According to GGA-PBEsol, BaTi3O6 (space group P4/mmm) has a formation energy of -2.77 eV/atom.